{"formula": "LiMnC2O6", "sg": "P-1", "xc": "r2SCAN+U", "mean voltage of taking out all its Li [V]": 4.52}
{"formula": "V2FeNiLiO8", "sg": "P1", "xc": "r2SCAN+U", "mean voltage of taking out all its Li [V]": 4.73}